Compound  Case  Method  Remark  E_final − [E(isolated neutral passivated site) + E(HF, gas)] [eV]
model-3 Si dangling bond (back-bonds: 2 Si, 1 O) near SiO2 on Si(001)  0.7 Å into the Si from interface 2, total charge 0, reaction: Si-H + HF → Si-F + H2  r2SCAN+rVV10  one path at one site in one model; an end point may not be fully relaxed; the path dips below its end; the products have a lower arrangement; not checked against measurements  -0.40